compound & space group & functional & result \\
\hline
Sr5(O2)(PO4)3 & P63/m & HSE06 hybrid DFT & computed band gap E_g 0.00 eV \\
Ca3Cu2Zn2P4 (calcium copper zinc phosphide) & P-3m1 & r2SCAN meta-GGA & m_h (∥ ab) 0.19 m0; m*_h,∥c 4.0 m0 \\
AgCm2Cl8 & C2/m & r²SCAN+rVV10 & magnetic moment at the Ag site -0.34 μ_B; local magnetic moment on Cm 6.70 μ_B \\
Ag5Zn6 & Immm & r2SCAN meta-GGA & ΔE_f 0.00 eV atom⁻¹ \\
Ti4SiP & P4/mcc & r2SCAN meta-GGA & electric field gradient V_zz at P 8.24 ×10²¹ V/m²; η of the EFG at P 0.00 \\
intermetallic Zr5AgIn3 & P63/mcm & r2SCAN meta-GGA & ΔE_f -0.31 eV atom⁻¹ \\
C24H28F10N2O6 & P-1 & r²SCAN + SOC & spin-orbit-induced spin splitting in the valence band 0.00 meV; valence-band spin-splitting coefficient α 0.00 eV Å; energy separation of the spin-split conduction bands 0.00 meV; conduction-band spin-splitting coefficient α 0.00 eV Å \\
intermetallic PdInSn3 & C2/m & r2SCAN meta-GGA & plasma energy 4.04 eV; root mean square (RMS) electron velocity on the Fermi surface 7.03 ×10⁵ m/s; ρ·λ 22.7 ×10⁻¹⁶ Ω m²; smallest principal plasma frequency 3.42 eV; largest intraband plasma frequency 4.61 eV; figure of merit ρλ along the optimal transport axis 18.2 ×10⁻¹⁶ Ω m² \\
YPu2I6 & C2/m & r²SCAN+rVV10 & total DOS at the Fermi energy calculated with SOC 0.71 per eV per atom \\
intermetallic NbV2Pd6 & C2/m & r2SCAN meta-GGA & Nb 4d orbital occupancy per atom 4.0; centroid of the occupied Nb 4d PDOS (E_F = 0) -2.97 eV; V 3d orbital occupancy per atom 3.7; centroid of the occupied V 3d PDOS (E_F = 0) -1.81 eV; Pd 4d orbital occupancy per atom 9.2; centroid of the occupied Pd 4d PDOS (E_F = 0) -3.46 eV \\
Ca3Zn8Ga & R3m & r2SCAN meta-GGA & average net Bader charge per Ca atom 1.30 e; average net Bader charge per Zn atom -0.45 e; average net Bader charge per Ga atom -0.32 e \\
Cs3Tl3CrBr8 (cesium thallium chromium bromide) & C2/m & r²SCAN+U+rVV10 & ΔE_f -1.33 eV atom⁻¹ \\
ThH2Po & Pmmn & HSE06 hybrid DFT & computed E_g^dir 0.85 eV; computed energy gap including spin-orbit interaction 0.47 eV; computed spin-orbit-corrected direct band-gap energy 0.54 eV \\
AgSn2SbTe4 & P2/m & r²SCAN+rVV10 & Ag 4d orbital occupancy per atom 9.9; centroid of the occupied Ag 4d PDOS (E_F = 0) -4.26 eV; Sn 5s orbital occupancy per atom 1.8; centroid of the occupied Sn 5s PDOS (E_F = 0) -6.46 eV; Sn 5p orbital occupancy per atom 2.0; Sb 5s orbital occupancy per atom 1.9 \\
RbNaO (rubidium sodium oxide) & P4/nmm & GW (G0W0 from r²SCAN) & computed band gap E_g 4.56 eV \\
La2YRh4Ge3 (lanthanum yttrium rhodium germanide) & P-4m2 & r2SCAN meta-GGA & average Bader volume of La 21.5 Å³; average Bader volume of Y 14.9 Å³; average Bader volume of Rh 21.3 Å³; average Bader volume of Ge 18.3 Å³ \\